Q: What does LDA give for ordered Sn<sub>0.2</sub>Si<sub>0.3</sub>Ge<sub>0.5</sub> (R3m, no. 160) (remark: without LO-TO splitting)?
A: The highest zone-center phonon is 394 cm⁻¹.

Task: estimate the PBEsol result for HgMg3Se3Te (P3m1) (remark: without LO-TO splitting).
Answer: highest zone-center phonon 284 cm⁻¹

Task: estimate the r²SCAN result for Ta<sub>2</sub>BaSe<sub>6</sub> (P-31m, no. 162) (remark: without LO-TO splitting).
Answer: highest zone-center phonon 231 cm⁻¹

Q: What does PBEsol give for silver thioaluminate (P3m1, no. 156) (biaxially strained by -1% in the (10-10) plane) (remark: without LO-TO splitting)?
A: The highest zone-center phonon is 450 cm⁻¹.